r²SCAN gives BaAu2GaGe in P4/nmm an interband ε2 (0.5 eV) of 58, an interband ε2 (0.75 eV) of 42, an interband ε2 (1 eV) of 40, an interband ε2 (1.25 eV) of 35, an interband ε2 (1.5 eV) of 27 and an interband ε2 (2 eV) of 17.
r²SCAN gives Ti5Ru4Zn in P4/mmm an interband ε2 (0.5 eV) of 64, an interband ε2 (0.75 eV) of 33, an interband ε2 (1 eV) of 23, an interband ε2 (1.25 eV) of 21, an interband ε2 (1.5 eV) of 25 and an interband ε2 (2 eV) of 35.
r²SCAN gives NiPt2Ag in R-3m an interband ε2 (0.5 eV) of 65, an interband ε2 (0.75 eV) of 46, an interband ε2 (1 eV) of 32, an interband ε2 (1.25 eV) of 27, an interband ε2 (1.5 eV) of 22 and an interband ε2 (2 eV) of 15.
r²SCAN predicts that Mg15Hf in P-6m2 has an interband ε2 (0.5 eV) of 165, an interband ε2 (0.75 eV) of 125, an interband ε2 (1 eV) of 74, an interband ε2 (1.25 eV) of 45, an interband ε2 (1.5 eV) of 33 and an interband ε2 (2 eV) of 15.
r²SCAN gives NbVPt6 in P4/mmm an interband ε2 (0.5 eV) of 46, an interband ε2 (0.75 eV) of 47, an interband ε2 (1 eV) of 45, an interband ε2 (1.25 eV) of 40, an interband ε2 (1.5 eV) of 30 and an interband ε2 (2 eV) of 38.
r²SCAN predicts that In2RhS4 in Imma has an interband ε2 (3 eV) of 6.1 and an interband ε2 (5 eV) of 8.4.
r²SCAN predicts that Sc2Ru3Ga2 in C2/m has an interband ε2 (3 eV) of 15 and an interband ε2 (5 eV) of 12.
r²SCAN gives Pt2CuZn6 in C2/m an interband ε2 (3 eV) of 11 and an interband ε2 (5 eV) of 7.6.
r²SCAN gives Y3Ga11 in Immm an interband ε2 (3 eV) of 20 and an interband ε2 (5 eV) of 6.7.
r²SCAN gives Y2Ir4Ga3Sn in P-4m2 an interband ε2 (3 eV) of 12 and an interband ε2 (5 eV) of 6.9.
r²SCAN gives Ni6Si2B in P-62m an interband ε2 (3 eV) of 12 and an interband ε2 (5 eV) of 8.1.
r²SCAN predicts that La3Rh4Sn2 in C2/m has an interband ε2 (3 eV) of 13 and an interband ε2 (5 eV) of 7.4.
r²SCAN gives Sc4Rh7Sn6 in Im-3m an interband ε2 (3 eV) of 15 and an interband ε2 (5 eV) of 6.7.
r²SCAN predicts that FePt3 in I4/mmm has an interband ε2 (3 eV) of 17 and an interband ε2 (5 eV) of 5.6.
r²SCAN gives MgSn5 in C2/m an interband ε2 (3 eV) of 7.9 and an interband ε2 (5 eV) of 1.4.
r²SCAN predicts that TaVB4 in Immm has an interband ε2 (0.5 eV) of 109, an interband ε2 (0.75 eV) of 85, an interband ε2 (1 eV) of 66, an interband ε2 (1.25 eV) of 48, an interband ε2 (1.5 eV) of 36 and an interband ε2 (2 eV) of 17.
r²SCAN gives Mg3Pd4Cu in R-3m an interband ε2 (3 eV) of 7.2 and an interband ε2 (5 eV) of 4.8.
r²SCAN predicts that Y2Au3ZnAl4 in P-4m2 has an interband ε2 (0.5 eV) of 55, an interband ε2 (0.75 eV) of 32, an interband ε2 (1 eV) of 22, an interband ε2 (1.25 eV) of 20, an interband ε2 (1.5 eV) of 18 and an interband ε2 (2 eV) of 8.8.
r²SCAN predicts that PdPtSb4 in P2_1/c has an interband ε2 (0.5 eV) of 13, an interband ε2 (0.75 eV) of 28, an interband ε2 (1 eV) of 23, an interband ε2 (1.25 eV) of 27, an interband ε2 (1.5 eV) of 36 and an interband ε2 (2 eV) of 38.
r²SCAN gives Ca3Si in Pnma an interband ε2 (3 eV) of 7.0 and an interband ε2 (5 eV) of 4.2.
r²SCAN gives Sc4Ru2In5 in P2/m an interband ε2 (0.5 eV) of 98, an interband ε2 (0.75 eV) of 55, an interband ε2 (1 eV) of 36, an interband ε2 (1.25 eV) of 25, an interband ε2 (1.5 eV) of 24 and an interband ε2 (2 eV) of 17.
r²SCAN predicts that Sc2AgAu2Zn3 in P-4m2 has an interband ε2 (0.5 eV) of 78, an interband ε2 (0.75 eV) of 42, an interband ε2 (1 eV) of 32, an interband ε2 (1.25 eV) of 30, an interband ε2 (1.5 eV) of 20 and an interband ε2 (2 eV) of 8.6.
r2SCAN+rVV10 predicts that Li4Ba3Bi4 in Immm has an interband ε2 (0.5 eV) of 1.2, an interband ε2 (0.75 eV) of 1.3, an interband ε2 (1 eV) of 2.2, an interband ε2 (1.25 eV) of 3.1, an interband ε2 (1.5 eV) of 3.7 and an interband ε2 (2 eV) of 4.4.
r²SCAN predicts that LaNbGe in P4/nmm has an interband ε2 (3 eV) of 14 and an interband ε2 (5 eV) of 8.1.